Within r²SCAN+rVV10, an isolated slab with 6 metal-atom layers built from bulk ferroelectric Pca21 ZrO$_{2}$ in the (010) orientation (bulk P along [001], 1 surface oxygen per face per 27 Å² cell replaced, each by 2 fluorine atoms) (remark: not checked against measurements) is found to have a surface stress along the 5.08 Å cell edge (tensile positive) of -1.21 N/m, a surface stress perpendicular to the 5.08 Å cell edge (tensile positive) of 0.96 N/m and a magnitude of the shear component of the surface stress along the 5.08 Å axis of 0.00 N/m.